At the SCAN level, orthorhombic perovskite magnesium metagermanate shows a mean electron effective mass of 0.40 electron masses.

At the DFT (PBEsol) level, RbSbTe2 [R3m, rhombohedral] shows a mean electron effective mass of 0.13 electron masses.

At the r2SCAN meta-GGA level, LaAuO2 [Pnnm, orthorhombic] (under biaxial strain of +0.5% in the (010) plane) shows a mean electron effective mass of 0.43 electron masses.

At the rev-vdW-DF2 level, TlSeS [P21/c] (remark: doubtful: the cell's symmetry or starting geometry may have kept it from a lower structure) shows a mean electron effective mass of 0.74 electron masses.